{"compound": "tetragonal Rh2CdAu3Zn6", "space_group": "#107", "method": "PET-OMat-S (machine-learned potential)", "arithmetic mean of the Voigt and Reuss shear moduli [GPa]": 30.25, "aggregate Young's modulus Y (VRH) [GPa]": 82.93, "max. Γ phonon freq. (computed cell) [1/cm]": 222.3, "excess enthalpy over a mechanical mixture of P4/mmm RhAu2Zn3 and P4/mmm RhCd2Zn3 [meV per atom]": -8.020, "ν_VRH": 0.371, "speed of sound (longitudinal, polycrystalline) [km s⁻¹]": 3.588}
{"compound": "Sr2SSe", "space_group": "P4/mmm", "method": "DFT (PBEsol)", "atomic volume [Å^3/atom]": 28}
{"compound": "rhombohedral Mg3BeS2Se2", "space_group": "#160", "method": "DFT (PBEsol)", "minimum optical phonon frequency ω_min at the Γ point (imaginary modes negative) [1/cm]": 32.34, "average ε∞": 4.782, "long-wavelength index of refraction (isotropic average)": 2.187, "double refraction (ne − no)": -0.022}
{"compound": "CdAlSbSe", "space_group": "R3m", "method": "DD-RSH-CAM", "calculated bandgap energy [eV]": 1.4}
{"compound": "Ga2AlBN4", "space_group": "P-42m", "system": "+0.75% biaxial strain in the (001) plane", "method": "r2SCAN meta-GGA", "calculated smallest valence-to-conduction band gap at the same k-point [eV]": 3.349}
{"compound": "orthorhombic ScIn2Ga2N5", "space_group": "#44", "method": "DFT (PBEsol)", "transverse sound velocity vt of the polycrystalline aggregate [km s⁻¹]": 3.193, "θD^el [K]": 447.6}
{"compound": "Ba2ICl3", "space_group": "Cm", "method": "GW (G0W0 from PBEsol)", "calculated smallest valence-to-conduction band gap at the same k-point [eV]": 6.070}
{"compound": "orthorhombic CaZn2AlGa", "space_group": "#22", "method": "HSE06 hybrid DFT", "electronic DOS in a window of about ±0.4 eV centered on the Fermi energy [states/eV per atom]": 0.301, "max. Γ phonon freq. (computed cell) [1/cm]": 261.9, "excess enthalpy over a mechanical mixture of I4/mmm CaZn2Al2 and I4/mmm CaZn2Ga2 [meV per atom]": -2.150}
{"compound": "tetragonal BaGa3Al4", "space_group": "#123", "method": "HSE06 hybrid DFT", "K0 [GPa]": 60}
{"compound": "orthorhombic W4Mo", "space_group": "#69", "system": "+0.8% uniaxial deformation along [010]", "method": "PET-OMAD-S (machine-learned potential)", "minimum optical phonon frequency ω_min at the Γ point (imaginary modes negative) [1/cm]": 73.05}
{"compound": "orthorhombic GaAl2As3", "space_group": "#21", "method": "DFT-LDA", "remark": "doubtful", "average electron effective mass [m_0]": 0.14}
{"compound": "hexagonal Ba7SrO8", "space_group": "#187", "method": "DFT (PBEsol)", "static dielectric constant κ": 27}
{"compound": "orthorhombic In4AlSb5", "space_group": "#44", "method": "r2SCAN+D3(BJ)", "atomic volume [Å^3/atom]": 33}
{"compound": "In6Al2P5As3", "space_group": "Cm", "method": "r2SCAN+SOC", "calculated smallest valence-to-conduction band gap at the same k-point [eV]": 1.094}
{"compound": "tetragonal LiIn3Mn4Sn4", "space_group": "#107", "method": "HSE12s", "electronic DOS in a window of about ±0.4 eV centered on the Fermi energy [states/eV per atom]": 0.257, "spin polarization around the Fermi energy [%]": 9.89, "maximum atom-resolved spin moment [Bohr magnetons]": 4.596}
{"compound": "monoclinic SrTeF6", "space_group": "#12", "method": "HSE06 hybrid DFT", "calculated smallest valence-to-conduction band gap at the same k-point [eV]": 5.680}
{"compound": "SrCaAuAg", "space_group": "F-43m", "method": "DFT-LDA", "formation energy per atom [eV/atom]": -0.5}
{"compound": "wurtz-stannite MgCu2SiSe4", "system": "+2.4% uniaxial deformation along [010]", "method": "r2SCAN meta-GGA", "minimum optical phonon frequency ω_min at the Γ point (imaginary modes negative) [1/cm]": 45.00}
{"compound": "triclinic CuZnI3Br", "space_group": "#1", "method": "rVV10", "minimum optical phonon frequency ω_min at the Γ point (imaginary modes negative) [1/cm]": 43.55}
{"compound": "monoclinic Tl3TeBr", "space_group": "#12", "system": "(100) biaxial strain, ε = +3%", "method": "HSE06 hybrid DFT", "minimum optical phonon frequency ω_min at the Γ point (imaginary modes negative) [1/cm]": 15.75}
{"compound": "trigonal Pt7Ni2", "space_group": "#162", "system": "at a pressure of 2.5 GPa", "method": "r2SCAN meta-GGA", "minimum optical phonon frequency ω_min at the Γ point (imaginary modes negative) [1/cm]": 64.48}
{"compound": "orthorhombic Mn2InGa2", "space_group": "#65", "method": "HSE06 hybrid DFT", "remark": "not the ground state; doubtful: it relaxed to a cell whose proportions differ from the given one's by over 8%", "net magnetization [μ_B/atom]": 1.6}
{"compound": "trigonal BaGaPO", "space_group": "#156", "method": "DFT (PBEsol)", "single-crystal elastic constant C13 [GPa]": 44.52, "single-crystal elastic constant C33 [GPa]": 93.46, "single-crystal elastic constant C44 [GPa]": 32.90, "ν_VRH": 0.297, "speed of sound (longitudinal, polycrystalline) [km s⁻¹]": 4.668, "transverse sound velocity vt of the polycrystalline aggregate [km s⁻¹]": 2.507}
{"compound": "Rb2ZnO2", "space_group": "I4/mmm", "method": "DFT (PBEsol)", "formation energy per atom [eV/atom]": -1.3}